Relaxed structures from a DFT study of these cases:
- C on O's site with added H near the interface of amorphous SiO2 on amorphous InGaZnO4
- C on O's site near the interface of amorphous SiO2 on amorphous InGaZnO4

They can include metastable forms and reference structures, such as a clean host or a free molecule. Learned potentials proposed many of the starting structures, and made any amorphous part.

A periodic cell (CGa20HIn20O149Si35Zn20, charge +1), relaxed in r2SCAN:
246
Lattice="11 0 0 0 11 0 0 0 26.3236" pbc="T T T"
Si 9.428 10.226 0.063
O 7.799 10.255 0.221
O 4.605 10.389 0.287
O 6.703 1.88 0.394
Zn 0.481 5.737 0.419
O 9.989 0.704 0.491
O 1.589 7.409 0.516
Zn 8.704 2.169 0.612
O 1.861 2.435 0.627
O 4.51 3.519 0.577
Ga 6.253 0.143 0.753
O 1.921 10.337 0.752
In 5.081 5.559 0.932
O 9.643 5.923 1.012
O 10.256 9.2 1.033
C 6.868 7.836 1.28
In 0.806 0.87 1.605
In 8.991 7.697 1.766
H 6.64 8.795 1.752
Zn 2.553 3.7 1.937
Ga 1.028 8.737 1.858
O 8.868 3.341 2.133
O 6.274 6.802 2.089
O 0.902 4.764 2.151
O 6.103 10.822 2.543
Zn 4.486 9.569 2.603
O 3.917 5.369 2.653
O 2.699 8.605 2.816
Ga 10.492 3.731 2.87
O 10.944 7.572 3.063
O 0.624 10.335 3.144
O 0.31 2.102 3.186
O 5.822 2.827 3.224
O 3.544 0.105 3.433
Zn 7.714 2.759 3.534
O 8.311 8.813 3.494
O 3.046 3.032 3.709
Zn 3.582 7.076 3.71
Ga 4.597 4.053 3.765
Zn 0.751 5.946 3.831
Zn 7.613 10.493 3.802
Zn 6.759 7.535 3.995
Ga 2.205 10.092 4.114
In 5.192 1.058 4.157
O 8.559 1.109 4.203
O 5.048 8.328 4.235
O 10.323 4.594 4.532
In 10.622 0.731 4.668
In 9.822 8.209 4.802
O 8.216 6.745 4.907
O 2.33 6.212 4.954
Ga 2.591 2.223 5.278
O 1.677 0.656 5.441
O 6.424 10.861 5.39
O 7.279 3.228 5.524
O 4.82 4.746 5.459
O 2.321 9.108 5.637
O 10.007 10.027 5.743
In 8.312 4.98 5.766
O 4.332 1.944 5.923
Zn 5.292 9.231 6.005
O 0.032 7.132 6.161
O 10.142 1.999 6.309
Zn 10.944 3.786 6.274
Ga 3.184 5.072 6.324
In 7.996 1.269 6.359
O 1.939 3.605 6.411
Ga 1.816 7.568 6.453
Ga 5.649 3.541 6.736
O 6.361 7.987 7.133
In 2.115 10.497 7.291
O 9.634 4.944 7.364
O 2.932 6.473 7.434
O 4.28 10.138 7.414
O 6.231 1.893 7.576
O 6.789 4.912 7.615
Ga 4.663 0.912 7.721
Zn 10.031 9.97 7.676
Ga 10.223 6.706 7.779
O 4.119 4.005 7.927
O 8.03 10.761 7.942
Ga 7.532 8.965 8.096
O 2.892 1.293 8.228
O 9.247 8.21 8.156
O 1.558 8.637 8.221
Zn 10.506 1.757 8.305
O 0.396 0.062 8.405
O 8.632 2.279 8.461
Ga 2.514 3.075 8.452
Zn 5.856 6.641 8.475
O 0.681 3.272 8.837
Ga 7.96 3.981 8.769
O 0.457 6.184 9.007
Ga 7.114 1.231 9.297
In 2.397 7.015 9.434
O 4.446 7.616 9.518
O 5.254 0.582 9.594
Ga 10.835 4.622 9.768
O 6.955 8.936 9.847
O 6.697 3.164 9.934
Zn 4.953 4.05 9.925
In 4.895 9.556 9.936
O 9 4.947 9.962
Zn 0.996 9.625 9.98
O 3.248 3.028 10.262
O 6.303 5.977 10.45
O 3.505 5.555 10.607
O 2.932 10.114 10.733
O 10.395 10.326 10.799
O 7.798 0.622 10.914
In 3.145 1.119 10.955
O 1.473 8.019 11.148
In 8.488 9.564 11.1
Ga 7.964 5.82 11.295
O 9.781 2.544 11.399
O 0.592 4.929 11.416
Ga 4.816 6.667 11.374
Zn 2.427 4.237 11.558
O 8.988 7.291 11.709
Ga 10.59 0.911 11.768
In 7.734 2.573 11.824
O 1.292 1.615 11.924
O 4.824 8.465 12.059
O 5.705 2.475 12.352
In 0.235 6.871 12.384
O 7.636 4.577 12.607
Zn 10.556 3.818 12.655
In 2.741 8.924 12.776
O 3.61 1.06 13.034
O 7.665 9.428 13.01
O 4.623 5.668 13.099
O 9.95 0.043 13.338
O 2.248 6.833 13.421
Si 5.112 1.48 13.527
O 2.508 4.126 13.486
O 5.94 0.08 13.616
O 10.214 5.5 13.643
Ga 5.812 9.134 13.579
Zn 8.59 7.815 13.655
O 10.486 8.388 13.66
O 1.41 10.206 13.749
Zn 7.922 0.182 13.845
In 5.996 4.145 13.939
Si 3.167 5.579 13.922
In 1.91 1.974 13.974
O 8.231 2.074 14.042
Si 10.869 9.9 14.098
O 10.874 2.652 14.153
O 6.624 7.624 14.394
O 4.117 9.153 14.523
O 5.125 2.45 14.793
Si 9.488 2.522 14.997
Si 9.783 5.429 15.2
O 8.677 6.626 15.435
O 3.482 5.617 15.506
O 9.123 4.003 15.555
O 6.423 5.196 15.588
Si 7.01 6.654 15.645
O 10.362 10.013 15.648
O 2.156 1.984 15.946
O 0.093 5.669 16.091
Si 4.085 9.636 16.092
O 9.746 1.514 16.228
O 5.415 10.538 16.275
O 2.772 10.472 16.475
O 7.911 10.74 16.454
Si 9.522 10.967 16.639
Si 3.619 5.069 17.03
Si 2.508 0.959 17.108
O 4.412 3.687 17.063
O 6.663 7.355 17.053
O 4.237 8.41 17.118
Si 6.53 0.14 17.258
O 6.336 1.738 17.426
O 2.112 4.918 17.625
Si 0.6 5.484 17.604
Si 5.277 7.445 17.893
O 3.815 1.359 17.999
Si 4.978 2.482 17.95
O 4.48 6.053 17.995
O 1.296 0.871 18.164
O 9.963 10.672 18.153
O 0.56 6.97 18.251
O 10.591 4.51 18.419
O 6.491 10.469 18.733
Si 10.952 0.656 18.991
O 10.097 2.011 19.166
O 5.754 8.014 19.341
O 5.335 3.068 19.428
O 2.59 8.038 19.596
Si 10.329 3.513 19.665
Si 1.118 7.362 19.7
Si 5.864 9.546 19.9
O 4.329 9.908 20.29
O 0.318 0.045 20.428
O 3.104 4.103 20.37
O 0.143 8.417 20.44
O 9.04 3.964 20.548
O 0.628 3.483 20.623
O 1.234 6.021 20.584
Si 4.668 3.854 20.654
Si 3.322 8.775 20.845
O 5.317 5.326 20.913
Si 1.724 4.564 21.046
Si 0.617 9.723 21.285
O 6.685 9.688 21.277
O 4.037 7.62 21.747
O 2.176 9.541 21.689
O 4.819 2.981 22.012
Si 8.732 3.942 22.13
Si 5.008 6.377 22.105
O 7.397 3.11 22.489
O 1.872 4.642 22.65
O 6.426 6.984 22.557
O 8.581 5.465 22.671
O 10.822 9.842 22.663
O 6.021 0.817 22.759
Si 6.735 10.368 22.763
Si 6.005 2.41 22.941
O 10.015 3.352 22.921
O 8.863 8.103 22.859
O 8.318 10.671 23.014
Si 7.91 6.841 23.153
O 4.319 5.518 23.331
Si 9.421 9.551 23.35
Si 2.852 5.028 23.853
O 6.123 9.453 23.936
O 5.667 2.769 24.492
Si 10.47 3.382 24.47
O 0.655 2.286 24.652
O 2.278 6.33 24.659
O 2.877 3.682 24.79
O 7.736 6.764 24.774
O 9.732 9.626 24.93
O 2.888 0.875 25.128
O 10.832 4.855 25.076
O 2.898 9.04 25.109
Si 2.132 2.331 25.336
O 9.067 3.097 25.299
In 6.303 8.286 25.558
Si 2.76 7.507 25.677
In 8.635 5.152 25.768
Si 3.093 10.452 25.934
Si 5.84 3.125 26.053
O 4.279 7.114 26.145
O 6.693 4.522 26.253

A periodic cell (CGa20HIn20O149Si35Zn20, charge -1), relaxed in r2SCAN:
246
Lattice="11 0 0 0 11 0 0 0 26.3236" pbc="T T T"
O 6.514 4.624 0.084
O 7.784 10.377 0.092
Si 9.42 10.214 0.155
O 6.838 1.989 0.346
O 1.278 7.551 0.438
O 4.416 3.099 0.535
O 10.078 0.647 0.57
Zn 8.828 2.155 0.578
O 1.749 2.636 0.677
Zn 0.252 5.77 0.657
Ga 6.293 0.311 0.814
O 2.146 10.561 0.818
O 9.355 6.087 1.103
In 5.501 6.121 1.214
O 9.913 9.106 1.238
C 6.383 8.027 1.363
In 0.968 0.944 1.706
Zn 3.078 3.614 1.887
In 8.458 7.688 2.079
Ga 0.659 8.57 2.051
O 8.98 3.182 2.193
O 0.891 4.82 2.257
O 6.418 0.085 2.6
O 4.262 5.248 2.631
Zn 5.243 9.106 2.634
Ga 10.581 3.672 2.926
O 2.273 8.175 2.925
O 0.681 10.254 3.104
O 6.017 2.852 3.199
O 10.572 7.442 3.174
O 3.898 10.413 3.192
O 0.319 2.036 3.333
O 3.134 2.368 3.354
Zn 7.818 2.322 3.475
In 4.9 1.145 3.749
Zn 3.548 6.906 3.664
Ga 5.568 4.497 3.817
O 7.058 5.604 3.936
Ga 2.365 9.802 3.939
Zn 0.691 5.969 3.951
O 8.053 8.644 3.991
O 5.075 7.941 4.306
Zn 7.31 10.372 4.286
O 8.584 0.835 4.468
O 10.304 4.511 4.59
In 10.739 0.589 4.747
O 2.351 6.095 4.945
Zn 6.793 7.304 5.012
In 9.868 8.241 4.982
Ga 2.604 2.222 5.091
O 1.92 0.518 5.256
O 5.748 10.819 5.415
O 4.835 4.71 5.49
In 8.385 4.904 5.466
O 2.67 8.996 5.629
O 4.412 2.071 5.723
O 7.285 3.132 5.696
Zn 4.797 9.015 5.939
O 10.804 9.824 5.864
O 8.591 6.9 6.028
O 0.179 6.995 6.135
O 1.928 3.541 6.209
Ga 3.177 4.986 6.272
O 10.293 1.855 6.394
Zn 10.954 3.685 6.375
Ga 1.899 7.528 6.467
In 8.129 1.372 6.562
Ga 5.621 3.473 6.734
Ga 4.756 0.685 6.973
O 6.212 7.852 6.975
O 8.263 10.367 7.15
In 2.029 10.467 7.18
O 9.506 4.727 7.367
O 3.029 6.402 7.422
Ga 10.005 6.606 7.56
O 4.291 10.002 7.599
O 6.152 1.663 7.705
O 6.629 4.846 7.719
Zn 10.111 9.831 7.708
Ga 7.54 8.808 7.815
O 3.02 1.196 7.874
O 4.05 3.909 7.886
O 1.614 8.608 8.165
Zn 10.493 1.68 8.438
Ga 2.551 2.86 8.396
Zn 5.737 6.551 8.409
O 9.243 8.143 8.351
O 0.423 0.006 8.501
O 8.604 2.2 8.504
Ga 8 3.965 8.642
O 0.716 3.225 8.735
O 0.375 6.146 8.814
In 2.328 6.918 9.374
Ga 6.612 1.376 9.547
O 4.391 7.578 9.528
O 6.869 9.194 9.498
Ga 10.848 4.615 9.639
In 4.733 9.584 9.693
Zn 4.851 4.058 9.8
O 6.626 3.238 9.948
O 9.002 4.8 9.985
Zn 0.999 9.601 9.969
O 5.043 0.572 10.113
O 3.183 2.911 10.217
O 6.363 6.122 10.435
O 3.552 5.48 10.567
O 7.756 0.696 10.842
In 8.404 9.605 10.813
O 2.82 10.06 10.797
O 10.369 10.276 10.843
In 3.233 1.052 11.106
O 1.432 7.924 11.073
Ga 7.995 5.816 11.221
O 0.609 4.908 11.31
Ga 4.823 6.69 11.314
O 9.864 2.459 11.409
Zn 2.426 4.177 11.489
O 9.035 7.266 11.637
Ga 10.661 0.836 11.816
In 7.823 2.655 11.776
O 1.348 1.554 12.029
O 4.787 8.438 12.078
In 0.177 6.852 12.315
O 5.799 2.481 12.414
Zn 10.661 3.779 12.596
O 7.668 4.619 12.587
In 2.73 8.871 12.72
O 7.6 9.439 12.732
O 4.632 5.683 13.077
O 3.679 1.1 13.185
O 9.991 0.011 13.396
O 2.526 4.124 13.444
O 2.233 6.817 13.388
Zn 8.551 7.896 13.497
Ga 5.799 9.181 13.51
Zn 7.98 0.189 13.572
Si 5.204 1.515 13.609
O 10.266 5.45 13.609
O 6.017 0.102 13.694
O 10.445 8.337 13.683
O 1.419 10.086 13.794
In 6.035 4.199 13.904
Si 3.176 5.585 13.881
In 1.966 2.035 14.045
O 8.298 2.072 13.972
Si 10.875 9.829 14.14
O 10.929 2.677 14.161
O 6.734 7.785 14.419
O 4.139 9.217 14.532
O 5.228 2.514 14.855
Si 9.522 2.521 14.958
Si 9.806 5.424 15.157
O 8.715 6.617 15.415
O 9.137 3.999 15.528
O 6.391 5.32 15.533
O 3.471 5.619 15.476
Si 7.07 6.736 15.627
O 10.364 9.972 15.691
O 2.152 2.044 16.034
O 0.11 5.675 16.069
Si 4.113 9.72 16.085
O 9.78 1.514 16.194
O 5.401 10.672 16.297
O 2.795 10.534 16.529
O 7.922 10.777 16.501
Si 9.53 10.98 16.634
Si 3.644 5.135 17.015
O 4.436 3.753 17.1
O 6.727 7.406 17.06
O 4.309 8.5 17.118
Si 2.529 1.013 17.183
Si 6.549 0.221 17.265
O 6.37 1.819 17.477
O 2.14 5 17.632
Si 0.619 5.544 17.581
Si 5.333 7.518 17.883
Si 5.008 2.558 17.993
O 4.508 6.137 17.963
O 3.84 1.437 18.063
O 0.577 7.041 18.218
O 9.985 10.734 18.157
O 1.336 0.908 18.273
O 10.613 4.584 18.42
O 6.506 10.538 18.735
Si 10.937 0.721 19.021
O 10.09 2.091 19.168
O 5.795 8.08 19.347
O 5.379 3.164 19.466
O 2.607 8.145 19.564
Si 10.327 3.596 19.666
Si 1.153 7.432 19.662
Si 5.912 9.615 19.907
O 4.38 9.982 20.308
O 3.096 4.06 20.356
O 0.169 8.458 20.436
O 0.2 0.098 20.483
O 1.313 6.074 20.516
O 0.62 3.546 20.627
O 9.065 4.098 20.56
Si 4.66 3.897 20.699
Si 3.325 8.882 20.824
Si 1.742 4.61 21.014
O 5.2 5.402 21
Si 0.596 9.774 21.298
O 6.771 9.814 21.256
O 2.178 9.677 21.633
O 3.989 7.724 21.753
O 4.839 3.036 22.054
Si 8.736 4.072 22.145
Si 4.948 6.494 22.164
O 7.431 3.177 22.436
O 6.386 7.077 22.548
O 1.894 4.722 22.61
O 8.494 5.568 22.716
O 10.867 9.803 22.716
O 6.109 0.908 22.808
Si 6.826 10.461 22.761
O 8.844 8.159 22.947
Si 6.057 2.504 22.978
O 10.032 3.548 22.953
O 8.408 10.73 23.076
Si 7.833 6.939 23.232
Si 9.471 9.575 23.446
O 4.242 5.74 23.467
Si 2.715 5.233 23.877
O 6.198 9.472 23.851
O 2.045 6.623 24.443
O 5.764 2.953 24.498
Si 10.442 3.557 24.523
O 0.646 2.486 24.669
O 7.613 6.86 24.843
O 2.769 3.968 24.897
O 9.812 9.613 25.024
O 2.863 1.088 25.108
O 10.728 5.02 25.188
H 4.277 6.58 25.23
O 2.869 9.188 25.169
O 9.025 3.201 25.301
Si 2.108 2.529 25.416
Si 2.429 7.686 25.625
In 6.445 8.699 25.672
In 8.489 5.218 25.837
Si 3.183 10.668 25.926
Si 5.802 3.155 26.116
O 3.911 6.924 26.07
O 4.793 10.621 26.292

A periodic cell (CGa20HIn20O149Si35Zn20, charge -1), relaxed in r2SCAN:
246
Lattice="11 0 0 0 11 0 0 0 26.3236" pbc="T T T"
Si 9.631 10.252 0.149
O 6.948 1.917 0.242
O 6.493 4.57 0.167
O 1.291 7.611 0.437
O 4.518 2.815 0.52
O 10.22 0.681 0.592
Zn 8.941 2.15 0.569
Zn 0.24 5.842 0.633
O 1.841 2.719 0.693
Ga 6.232 0.332 0.799
O 2.205 10.624 0.84
O 9.329 6.126 1.081
In 5.428 6.161 1.146
C 6.389 8.071 1.349
O 9.915 9.142 1.265
In 1.253 1.062 1.887
Zn 3.29 3.528 1.851
In 8.432 7.719 2.032
Ga 0.697 8.578 2.054
O 8.942 3.167 2.189
O 0.778 4.86 2.247
O 6.509 0.153 2.556
O 4.266 5.183 2.593
Zn 5.205 9.006 2.648
Ga 10.524 3.693 2.931
O 2.296 8.156 2.947
O 0.737 10.269 3.103
O 3.034 2.17 3.244
O 5.968 2.828 3.191
O 10.581 7.471 3.163
O 3.936 10.357 3.207
O 0.29 2.076 3.402
Zn 7.772 2.232 3.391
Zn 3.532 6.847 3.661
In 4.913 1.093 3.755
Ga 5.596 4.494 3.807
O 7.064 5.593 3.945
Zn 0.669 5.969 3.925
O 8.034 8.613 3.985
Ga 2.383 9.768 3.966
O 5.049 7.88 4.334
Zn 7.304 10.335 4.276
O 8.562 0.808 4.461
O 10.268 4.519 4.605
In 10.71 0.559 4.738
O 2.324 6.069 4.939
Ga 2.56 2.179 5.039
Zn 6.787 7.285 5.019
In 9.851 8.21 4.974
O 1.903 0.476 5.255
O 5.753 10.8 5.405
O 4.807 4.68 5.463
In 8.363 4.885 5.481
O 4.363 2.038 5.669
O 7.247 3.121 5.692
O 2.669 8.968 5.651
O 10.777 9.8 5.855
O 8.575 6.887 6.044
Zn 4.788 8.986 5.953
O 1.905 3.509 6.15
O 0.161 6.979 6.141
Zn 10.932 3.662 6.348
Ga 3.151 4.954 6.258
O 10.262 1.834 6.389
In 8.097 1.361 6.542
Ga 1.882 7.5 6.469
Ga 5.605 3.469 6.725
Ga 4.722 0.683 6.962
O 6.201 7.843 6.98
In 2.014 10.445 7.186
O 8.245 10.366 7.159
O 9.486 4.708 7.379
O 3.002 6.365 7.42
Ga 9.987 6.595 7.565
O 4.285 9.997 7.594
O 6.113 1.668 7.684
O 6.605 4.843 7.715
Zn 10.094 9.821 7.7
Ga 7.529 8.801 7.817
O 3.002 1.181 7.866
O 4.021 3.883 7.86
O 1.6 8.591 8.169
Zn 10.463 1.666 8.424
Ga 2.528 2.839 8.393
Zn 5.73 6.547 8.418
O 9.23 8.137 8.358
O 8.564 2.182 8.498
O 0.407 10.996 8.494
Ga 7.983 3.961 8.636
O 0.696 3.213 8.716
O 0.355 6.136 8.819
In 2.314 6.905 9.373
Ga 6.613 1.374 9.527
O 4.375 7.574 9.523
O 6.856 9.186 9.498
Ga 10.831 4.6 9.636
In 4.726 9.579 9.691
Zn 4.831 4.046 9.785
O 6.606 3.236 9.935
O 8.985 4.786 9.986
Zn 0.989 9.592 9.969
O 5.04 0.571 10.095
O 3.165 2.905 10.206
O 6.36 6.131 10.431
O 3.549 5.469 10.559
O 7.746 0.694 10.838
In 8.399 9.6 10.801
O 2.813 10.057 10.791
O 10.362 10.275 10.84
In 3.235 1.047 11.099
O 1.425 7.919 11.072
Ga 7.989 5.818 11.218
O 0.594 4.901 11.308
Ga 4.816 6.687 11.31
O 9.855 2.461 11.402
Zn 2.412 4.175 11.481
O 9.034 7.264 11.634
Ga 10.652 0.837 11.809
In 7.81 2.659 11.762
O 1.342 1.551 12.013
O 4.782 8.438 12.073
In 0.172 6.85 12.318
O 5.791 2.486 12.404
Zn 10.634 3.786 12.599
O 7.663 4.62 12.583
In 2.726 8.873 12.719
O 7.591 9.438 12.716
O 4.63 5.686 13.07
O 3.677 1.102 13.174
O 9.984 0.013 13.39
O 2.521 4.131 13.432
O 2.23 6.82 13.383
Zn 7.974 0.195 13.536
Zn 8.546 7.901 13.493
Ga 5.797 9.183 13.505
Si 5.202 1.519 13.601
O 10.257 5.457 13.618
O 6.014 0.105 13.69
O 10.437 8.34 13.684
O 1.411 10.086 13.789
In 6.037 4.204 13.908
Si 3.174 5.588 13.874
In 1.956 2.044 14.018
O 8.287 2.074 13.96
Si 10.867 9.832 14.14
O 10.915 2.674 14.156
O 6.743 7.797 14.422
O 4.142 9.223 14.529
O 5.232 2.516 14.848
Si 9.506 2.52 14.952
Si 9.798 5.425 15.169
O 8.713 6.621 15.44
O 9.122 3.998 15.522
O 6.384 5.337 15.532
O 3.471 5.627 15.468
Si 7.067 6.75 15.638
O 10.357 9.978 15.691
O 2.203 2.095 15.991
O 0.107 5.657 16.078
Si 4.113 9.734 16.08
O 9.753 1.514 16.19
O 5.416 10.661 16.31
O 2.799 10.57 16.494
O 7.926 10.748 16.568
Si 9.53 10.981 16.647
Si 3.653 5.143 17.006
Si 2.551 1.055 17.139
O 4.467 3.774 17.083
O 6.706 7.429 17.064
O 4.278 8.516 17.122
Si 6.546 0.219 17.297
O 6.387 1.823 17.464
O 2.153 4.984 17.625
Si 0.635 5.531 17.586
Si 5.311 7.542 17.887
O 3.857 1.452 18.034
Si 5.027 2.571 17.972
O 4.497 6.156 17.962
O 1.339 0.99 18.203
O 0.597 7.029 18.217
O 10.02 10.758 18.163
O 10.64 4.579 18.441
O 6.455 10.58 18.788
Si 10.981 0.755 19.002
O 10.122 2.106 19.22
O 5.379 3.162 19.448
O 5.763 8.115 19.352
O 2.579 8.193 19.572
Si 10.368 3.615 19.707
Si 1.144 7.439 19.667
Si 5.878 9.634 19.952
O 0.332 0.109 20.429
O 3.128 4.12 20.41
O 0.126 8.459 20.41
O 4.354 9.99 20.404
O 9.099 4.13 20.584
O 1.323 6.105 20.552
O 0.659 3.582 20.672
Si 4.698 3.916 20.689
O 5.299 5.404 20.944
Si 3.291 8.868 20.871
Si 1.771 4.653 21.084
Si 0.562 9.769 21.271
O 6.768 9.822 21.3
O 3.981 7.678 21.724
O 2.114 9.591 21.718
O 4.897 3.035 22.029
Si 4.994 6.484 22.113
Si 8.751 4.041 22.163
O 7.505 3.045 22.396
O 6.422 7.135 22.454
O 10.668 9.9 22.585
O 1.925 4.775 22.68
O 8.407 5.491 22.79
Si 6.667 10.382 22.834
O 6.061 0.876 22.873
Si 6.092 2.484 22.962
O 10.066 3.567 22.965
O 8.875 8.059 23.087
Si 7.774 6.887 23.282
O 4.332 5.691 23.383
O 8.208 10.565 23.417
Si 9.446 9.508 23.511
O 5.896 9.415 23.839
Si 2.84 5.269 23.912
O 5.845 2.998 24.469
Si 10.475 3.638 24.534
O 2.177 6.617 24.543
O 0.696 2.595 24.702
O 2.904 3.985 24.922
O 7.416 6.785 24.856
O 10.011 9.645 25.026
O 2.86 1.126 25.082
O 2.812 9.265 25.124
O 10.704 5.117 25.168
O 9.069 3.24 25.319
H 7.841 10.691 25.265
Si 2.164 2.589 25.426
In 5.841 8.522 25.64
Si 2.547 7.727 25.689
In 8.439 5.231 25.848
Si 3.155 10.707 25.884
Si 5.877 3.095 26.093
O 4.033 7.258 26.192
O 7.917 10.476 26.226
O 4.794 10.605 26.233

A periodic cell (CGa20HIn20O149Si35Zn20, charge -1), relaxed in r2SCAN:
246
Lattice="11 0 0 0 11 0 0 0 26.3236" pbc="T T T"
In 8.561 4.766 0.134
O 7.931 10.492 0.132
Si 9.542 10.252 0.217
O 6.829 1.969 0.337
O 6.429 4.582 0.262
Zn 8.847 1.897 0.44
O 1.31 7.641 0.435
O 1.69 2.704 0.649
O 4.356 2.97 0.566
O 10.248 0.643 0.685
Zn 0.291 5.929 0.676
Ga 6.366 0.249 0.802
O 2.196 10.621 0.848
In 5.341 6.232 1.135
O 9.375 6.224 1.203
C 6.33 8.126 1.272
O 9.964 9.107 1.28
In 1.134 1.036 1.818
O 8.959 3.291 1.919
Zn 3.032 3.664 1.868
In 8.37 7.844 1.976
Ga 0.731 8.615 2.066
O 0.888 4.851 2.243
O 6.508 0.255 2.602
O 4.216 5.272 2.607
Zn 5.156 9.083 2.619
Ga 10.535 3.724 2.849
O 2.393 8.264 2.882
O 0.731 10.3 3.121
Zn 7.782 2.238 3.196
O 6.009 2.925 3.175
O 10.707 7.489 3.209
O 3.939 10.465 3.208
O 0.194 2.087 3.322
O 3.012 2.298 3.27
In 4.901 1.214 3.715
Zn 3.531 6.923 3.674
Ga 5.562 4.569 3.789
O 7.047 5.657 3.904
O 8.06 8.689 3.937
Zn 0.688 5.963 3.952
Ga 2.395 9.849 3.959
O 5.073 7.965 4.297
Zn 7.303 10.409 4.272
O 8.562 0.917 4.396
O 10.236 4.535 4.522
In 10.703 0.603 4.727
O 2.334 6.136 4.949
In 9.873 8.243 4.945
Zn 6.801 7.351 4.985
Ga 2.568 2.239 5.059
O 1.893 0.537 5.247
In 8.351 4.936 5.437
O 5.753 10.864 5.404
O 4.805 4.745 5.464
O 2.665 9.017 5.636
O 4.375 2.103 5.664
O 7.232 3.197 5.73
O 10.776 9.841 5.841
Zn 4.797 9.047 5.933
O 8.57 6.938 5.999
O 1.88 3.58 6.128
O 0.161 7.012 6.153
Zn 10.914 3.708 6.32
Ga 3.147 5 6.265
O 10.258 1.88 6.369
In 8.085 1.423 6.508
Ga 1.882 7.549 6.47
Ga 5.596 3.525 6.726
Ga 4.733 0.723 6.936
O 6.196 7.887 6.955
O 8.244 10.411 7.097
In 2.01 10.49 7.175
O 9.479 4.759 7.339
O 2.999 6.412 7.424
Ga 9.986 6.633 7.565
O 4.279 10.04 7.582
O 6.109 1.703 7.689
Zn 10.087 9.871 7.678
O 3.001 1.228 7.829
O 6.581 4.889 7.751
Ga 7.524 8.855 7.777
O 4.005 3.923 7.86
O 1.611 8.632 8.174
O 9.22 8.183 8.334
Zn 10.461 1.705 8.406
Ga 2.534 2.863 8.419
Zn 5.736 6.598 8.414
O 0.402 0.033 8.483
O 8.57 2.22 8.473
Ga 7.978 3.988 8.622
O 0.704 3.24 8.719
O 0.345 6.172 8.834
In 2.32 6.926 9.375
Ga 6.599 1.396 9.521
O 4.384 7.598 9.527
O 6.855 9.232 9.461
Ga 10.843 4.623 9.641
In 4.718 9.608 9.67
Zn 4.846 4.076 9.777
O 6.613 3.253 9.941
O 8.996 4.792 9.974
Zn 1.001 9.607 9.962
O 5.035 0.591 10.107
O 3.183 2.912 10.221
O 6.377 6.16 10.439
O 3.558 5.485 10.56
O 7.754 0.708 10.809
In 8.406 9.619 10.765
O 2.819 10.074 10.8
O 10.376 10.282 10.832
In 3.25 1.061 11.143
O 1.442 7.926 11.079
Ga 8.002 5.816 11.217
O 0.619 4.896 11.31
Ga 4.829 6.696 11.313
O 9.874 2.452 11.405
Zn 2.44 4.181 11.501
O 9.059 7.254 11.623
Ga 10.681 0.834 11.815
In 7.826 2.656 11.756
O 1.363 1.557 12.056
O 4.793 8.435 12.085
In 0.188 6.836 12.313
O 5.806 2.473 12.414
Zn 10.671 3.763 12.601
O 7.673 4.613 12.576
In 2.741 8.864 12.72
O 7.601 9.432 12.681
O 4.646 5.677 13.07
O 3.692 1.104 13.222
O 2.245 6.806 13.388
O 10.007 10.996 13.384
Zn 7.996 0.178 13.517
O 2.543 4.116 13.457
Zn 8.569 7.906 13.467
Ga 5.822 9.173 13.507
Si 5.229 1.512 13.62
O 10.256 5.435 13.602
O 6.037 0.093 13.69
O 10.457 8.324 13.673
O 1.432 10.069 13.803
In 6.058 4.201 13.909
Si 3.195 5.581 13.884
O 8.311 2.05 13.952
In 1.975 2.032 14.087
Si 10.885 9.815 14.135
O 10.936 2.661 14.172
O 6.809 7.819 14.447
O 4.176 9.2 14.535
O 5.273 2.511 14.864
Si 9.521 2.491 14.957
Si 9.818 5.386 15.158
O 9.121 3.969 15.516
O 6.405 5.352 15.52
O 3.504 5.625 15.476
O 8.761 6.594 15.468
Si 7.119 6.748 15.651
O 10.354 9.945 15.678
O 0.159 5.562 16.036
O 2.105 2.011 16.09
Si 4.158 9.712 16.084
O 9.771 1.48 16.192
O 5.436 10.676 16.301
O 2.839 10.526 16.512
O 7.939 10.736 16.595
Si 9.546 10.946 16.652
Si 3.699 5.124 17.006
O 4.51 3.754 17.075
O 6.761 7.403 17.09
O 4.344 8.497 17.124
Si 2.564 0.978 17.212
Si 6.557 0.216 17.308
O 6.409 1.819 17.507
Si 0.68 5.456 17.546
O 2.202 4.928 17.619
Si 5.36 7.517 17.901
Si 5.046 2.569 18.001
O 4.538 6.133 17.97
O 3.879 1.447 18.059
O 0.638 6.966 18.143
O 10.06 10.664 18.15
O 1.443 0.764 18.363
O 10.693 4.506 18.413
O 6.432 10.561 18.786
Si 0.008 0.616 19.049
O 10.218 2.013 19.126
O 5.783 8.092 19.373
O 5.374 3.199 19.473
Si 1.143 7.371 19.607
O 2.605 8.076 19.574
Si 10.425 3.506 19.65
Si 5.846 9.625 19.949
O 0.111 8.406 20.288
O 4.303 9.957 20.358
O 0.161 0.018 20.541
O 9.104 3.909 20.492
O 3.148 4.186 20.453
O 1.237 6.048 20.518
O 0.686 3.502 20.661
Si 4.715 3.952 20.727
Si 3.273 8.821 20.855
O 5.346 5.431 21.024
Si 1.741 4.63 21.083
Si 0.493 9.631 21.282
O 6.707 9.837 21.299
O 2.066 9.521 21.675
O 4.007 7.693 21.765
Si 8.764 4.179 22.041
O 4.89 3.057 22.063
O 8.533 5.787 22.149
Si 4.965 6.478 22.201
O 7.441 3.386 22.512
O 10.65 9.483 22.623
O 1.839 4.787 22.678
O 6.343 7.086 22.79
Si 6.727 10.462 22.817
O 6.256 1.011 22.851
Si 6.111 2.598 23.019
O 10.012 3.821 22.993
Si 7.84 6.718 23.239
O 8.3 10.516 23.233
O 4.246 5.655 23.413
O 8.728 7.973 23.649
Si 9.425 9.447 23.635
O 5.847 9.58 23.813
Si 2.738 5.275 23.918
O 5.778 3.057 24.538
Si 10.418 3.602 24.547
O 2.095 6.649 24.518
O 0.651 2.551 24.58
H 6.791 5.359 24.67
O 7.621 5.862 24.657
O 2.789 4.005 24.933
O 2.835 1.149 25.087
O 2.834 9.299 25.114
O 10.043 9.771 25.08
O 9.029 3.058 25.26
Si 2.073 2.587 25.398
O 10.666 4.952 25.409
In 5.709 8.742 25.619
Si 2.525 7.757 25.652
Si 3.142 10.745 25.898
O 4.018 7.266 26.103
Si 5.747 3.119 26.178
O 4.781 10.67 26.273
